crystal & symmetry & system & theory & remark & result \\
\hline
RuFeSr$_2$O$_6$ & Fm$\bar{3}$m & - & r2SCAN & - & calculated density 5.858 g/cm^3; average nearest-neighbour interatomic distance 2.117 angstrom; lattice constant a 7.859 angstrom; average bond length from Fe to its 6 closest atoms 1.982 angstrom; average bond length from Ru to its 6 closest atoms 1.947 angstrom \\
VMn$_2$PO$_7$ & Cm & neutral Li interstitial (Li$_\text{i}$), 33 atoms/cell & AM05 & - & total spin magnetic moment of the cell 29 Bohr magnetons; maximum site-projected spin moment 3.959 Bohr magnetons \\
TiZrThO$_6$ & Cm & (010) surface plane, d$_{slab}$ = 3.9 Å & HSE06 & - & average nearest-neighbour interatomic distance 1.912 angstrom; extent of the slab's atomic coordinates along the surface normal 3.038 angstrom; shortest interatomic distance 1.768 angstrom \\
ScNbGe & I4/mmm & neutral Ge-on-Sc antisite, 30-atom cell, from the pure elements & PET-MAD-S 1.6 (machine-learned potential) & - & formation energy 2.51 eV \\
GaZr$_2$C & R$\bar{3}$m & (11$\bar{2}$0) surface plane, d$_{slab}$ = 6.6 Å & r2SCAN & - & average nearest-neighbour interatomic distance 2.346 angstrom; extent of the slab's atomic coordinates along the surface normal 4.926 angstrom; shortest interatomic distance 2.169 angstrom \\
AlCu$_3$Ca$_2$Ge$_4$ & P$\bar{4}$m2 & - & r2SCAN & - & density of states N(E) averaged over approximately E$_F$ ± 0.4 eV 0.255 states/eV per atom \\
Ga$_6$Cu$_4$FeMn & I4/mmm & - & PBEsol & - & density of states N(E) averaged over approximately E$_F$ ± 0.4 eV 0.494 states/eV per atom; spin polarisation of the electronic states near the Fermi level -23.29 %; maximum site-projected spin moment 0.589 Bohr magnetons \\
AlInBeSe$_4$ & I$\bar{4}$ & neutral Al antisite on the Be site (AlBe), 56-atom supercell, referenced to the pure elements & r²SCAN+SOC & doubtful: it includes the strain energy of another functional's geometry & formation energy 0.68 eV \\
WIr7 & Fm-3m & neutral W-on-Ir antisite (next to 12 Ir), 32-atom cell & OFR2 & - & density of states N(E) averaged over approximately E$_F$ ± 0.4 eV 0.747 states/eV per atom \\
TlKCl$_4$ & I4$_1$/a & (101) surface plane, d$_{slab}$ = 12.6 Å & HSE06 & - & average nearest-neighbour interatomic distance 2.561 angstrom; extent of the slab's atomic coordinates along the surface normal 11.72 angstrom; shortest interatomic distance 2.421 angstrom \\
Tl4InBr5 & I4/m & (110) surface, 22.0 Å film & vdW-DF2 & - & calculated E$_{gap}$ 2.06 eV \\
Bi$_3$TeS$_2$ & P$\bar{3}$m1 & C substitutional on S (CS) (6-fold site), 1 in every 12 substituted & r²SCAN+D3(BJ) & - & lattice constant a 4.135 angstrom; lattice constant c 23.39 angstrom; average bond length at the dopant site (6 nearest neighbors) 2.750 angstrom; volume change per atom -3.695 % \\
HfV3In2C2 & P3m1 & - & r2SCAN & - & lattice constant a 3.093 angstrom; lattice constant c 13.84 angstrom; calculated density 8.473 g/cm^3; average nearest-neighbour interatomic distance 2.288 angstrom; shortest interatomic distance 2.039 angstrom \\
CaS$_2$O$_6$ & - & Na substitutional on Ca (NaCa) in a sheet, 1 in every 4 substituted & r²SCAN+D3(BJ) & - & substitution energy 5.46 eV \\
Ag$_2$MgSiSSe$_3$ & Cm & - & PBEsol & doubtful & m$_h$* (harmonic average over directions) 0.728 m_e \\
CrW & Imma & (001) surface plane, d$_{slab}$ = 17.0 Å & LDA & doubtful: it includes the strain energy of another functional's geometry & surface energy per unit area 3.50 J m⁻² \\
Sr$_2$SeBr$_2$ & R$\bar{3}$m & atomically thin sheet, 1L nanosheet & r²SCAN+D3(BJ) & - & VBM depth below vacuum 7.02 eV \\
Ga$_3$RuMg$_2$ & R$\bar{3}$m & Zn substitutional on Ga (ZnGa), 1 in every 12 substituted & optPBE-vdW & doubtful: it includes the strain energy of another functional's geometry & substitution energy -0.09 eV \\
Ta3AsP2 & P-6m2 & (11-20) surface, 9.9 Å film & PBEsol & - & work function Φ 4.28 eV \\
LaGa3 & P63/mmc & Pb substituting for Ga, 1 in 18 & AM05 & doubtful: it includes the strain energy of another functional's geometry & substitution energy 0.83 eV \\
Fe$_2$Yb & P6$_3$/mmc & (10$\bar{1}$0) surface plane, d$_{slab}$ = 4.3 Å & HSE06 & - & magnetic moment 1.81 μ_B/atom \\
TaYN$_2$ & R$\bar{3}$m & (10$\bar{1}$0) surface plane, d$_{slab}$ = 3.7 Å & PBEsol & - & work function Φ 3.40 eV \\
ordered FeSi$_{1.25}$Ge$_{0.75}$ & C2 & - & optPBE-vdW & - & mixing energy relative to FeGe$_2$ and FeSi$_2$ in the P42/mnm structure 14.90 meV atom⁻¹ \\
LiNaTeF$_6$ & P312 & - & r2SCAN & - & E$_{form}$ -2.55 eV per atom \\
Ba3Ru4Ga4 & I-43m & - & SG4 & - & E$_{form}$ -0.20 eV per atom \\
NdO2 & C2/m & (010) surface, 4.0 Å film & HISS & - & VBM depth below vacuum 5.89 eV \\
ordered AgSn$_{0.5}$Ge$_{0.5}$Te$_2$ & Fmm2 & - & optB88-vdW & - & density of states N(E) averaged over approximately E$_F$ ± 0.4 eV 0.224 states/eV per atom \\
BeCdZn2S4 & Cm & - & MACE-MPA-0+D3(BJ) (machine-learned potential) & - & G$_{VRH}$ 27.74 GPa; Young's modulus E in the Hill approximation 74.22 GPa; Poisson's ratio ν$_H$ in the Hill approximation 0.338 \\
HgCd$_2$Se$_3$ & R3 & Mg substitutional on Cd (MgCd) (site 2 of 2), 1 in every 8 substituted & PBEsol & - & substitution energy -1.26 eV \\
FeYSi & P4/nmm & neutral Y vacancy defect (VY), 24 atoms/cell & r2SCAN & - & density of states N(E) averaged over approximately E$_F$ ± 0.4 eV 0.745 states/eV per atom \\
δ-SnAu & - & Cu substitutional on Au (CuAu), 1 in every 16 substituted & PBEsol & - & density of states N(E) averaged over approximately E$_F$ ± 0.4 eV 0.332 states/eV per atom \\
CdMg$_2$TeO$_6$ & R3 & - & HSE06 & - & calculated width of the largest electronic gap close to E$_F$ 3.694 eV; calculated energy gap between occupied and unoccupied states 3.694 eV \\